DFT results

* amorphous Ge$_{13}$Te$_{87}$: r²SCAN+rVV10 (remark: a learned potential made the glass; this method failed its lab check; its conductivities tend to be low) Allen-Feldman thermal conductivity at room temperature 0.129 W/(m·K), D$_{th}$ at room temperature 0.115 mm²/s
* amorphous Ge$_{38}$S$_{43}$Sb$_{19}$: r²SCAN+rVV10 (remark: a learned potential made the glass; this method failed its lab check; its conductivities tend to be low) Allen-Feldman thermal conductivity at room temperature 0.208 W/(m·K), D$_{th}$ at room temperature 0.138 mm²/s
* amorphous Ga$_{0.52}$Ge$_{0.28}$Si$_{0.2}$O$_{1.74}$: r²SCAN+rVV10 (remark: a learned potential made the glass; this method failed its lab check; its conductivities tend to be low) Allen-Feldman thermal conductivity at room temperature 0.672 W/(m·K), D$_{th}$ at room temperature 0.312 mm²/s
* amorphous Al$_{0.49}$Zr$_{0.2}$K$_{0.17}$B$_{0.14}$O$_{1.43}$: r²SCAN+rVV10 (remark: a learned potential made the glass; this method failed its lab check; its conductivities tend to be low) Allen-Feldman thermal conductivity at room temperature 0.792 W/(m·K), D$_{th}$ at room temperature 0.381 mm²/s
* amorphous Si$_{0.69}$Al$_{0.31}$O$_x$N$_y$ (N/(N+O) = 0.5): r²SCAN+rVV10 (remark: a learned potential made the glass; this method failed its lab check; its conductivities tend to be low) Allen-Feldman thermal conductivity at room temperature 1.28 W/(m·K), D$_{th}$ at room temperature 0.595 mm²/s
* amorphous Hf$_{0.54}$Ti$_{0.46}$O$_2$: r²SCAN+rVV10 (remark: a learned potential made the glass; this method failed its lab check; its conductivities tend to be low) Allen-Feldman thermal conductivity at room temperature 0.913 W/(m·K), D$_{th}$ at room temperature 0.350 mm²/s
* amorphous Ta$_{0.73}$Ti$_{0.27}$O$_{2.365}$: r²SCAN+rVV10 (remark: a learned potential made the glass; this method failed its lab check; its conductivities tend to be low) Allen-Feldman thermal conductivity at room temperature 0.762 W/(m·K), D$_{th}$ at room temperature 0.333 mm²/s
* amorphous As$_{33}$Se$_{67}$: r²SCAN+rVV10 (remark: a learned potential made the glass; this method failed its lab check; its conductivities tend to be low) Allen-Feldman thermal conductivity at room temperature 0.154 W/(m·K), D$_{th}$ at room temperature 0.114 mm²/s
* amorphous Ge$_{44}$Sb$_{19}$Se$_{37}$: r²SCAN+rVV10 (remark: a learned potential made the glass; this method failed its lab check; its conductivities tend to be low) Allen-Feldman thermal conductivity at room temperature 0.195 W/(m·K), D$_{th}$ at room temperature 0.133 mm²/s
* amorphous Zr$_{0.78}$La$_{0.22}$O$_{1.89}$: r²SCAN+rVV10 (remark: a learned potential made the glass; this method failed its lab check; its conductivities tend to be low) Allen-Feldman thermal conductivity at room temperature 0.935 W/(m·K), D$_{th}$ at room temperature 0.384 mm²/s
* amorphous In$_{0.9}$Zn$_{0.1}$O$_{1.45}$: r²SCAN+rVV10 (remark: a learned potential made the glass; this method failed its lab check; its conductivities tend to be low) Allen-Feldman thermal conductivity at room temperature 0.782 W/(m·K), D$_{th}$ at room temperature 0.319 mm²/s
* amorphous Ge$_{29}$S$_{25}$Se$_{46}$: r²SCAN+rVV10 (remark: a learned potential made the glass; this method failed its lab check; its conductivities tend to be low) Allen-Feldman thermal conductivity at room temperature 0.144 W/(m·K), D$_{th}$ at room temperature 0.114 mm²/s
* amorphous Sn$_{0.69}$In$_{0.19}$Ga$_{0.12}$O$_{1.845}$: r²SCAN+rVV10 (remark: a learned potential made the glass; this method failed its lab check; its conductivities tend to be low) Allen-Feldman thermal conductivity at room temperature 0.804 W/(m·K), D$_{th}$ at room temperature 0.324 mm²/s
* amorphous Ge9Ag5Te66S20: r²SCAN+rVV10 (remark: a learned potential made the glass; this method failed its lab check; its conductivities tend to be low) Allen-Feldman thermal conductivity at room temperature 0.144 W/(m·K), D$_{th}$ at room temperature 0.116 mm²/s